crystal, system, method, remark, energy relative to the bulk β (C2/m) phase and free H2O at 0 K [meV per cation]
"freestanding Ga₂O₃ membrane with (-201) faces and 6 cation layers, taken from the β polymorph (C2/m)", "1 H₂O adsorbed per side per 45 Å², (2×1) surface unit cell, indices of the 12.2 × 3.0 × 5.8 Å bulk cell", one-shot HSE06 on r²SCAN+rVV10 orbitals and geometries, not checked against measurements, 98.8